Computed values

Task: estimate the rev-vdW-DF2 result for a 2-atom Re cluster on the bare GaN(10-10) surface (lowest form found, unreacted with the surface) (remark: the same calculation in r2SCAN+rVV10 missed its lab check; rests on an intact structure that is metastable against reacting with the surface).
Answer: average adatom–adatom binding energy per atom of the cluster, isolated-adatom reference (positive = attractive) 1.09 eV, energy required to detach a single atom from the cluster onto the bare surface as an isolated adatom 2.18 eV, E/atom above the bulk metal 3.31 eV and Eb = (E_slab + n E_atom − E_cluster/slab)/n 4.78 eV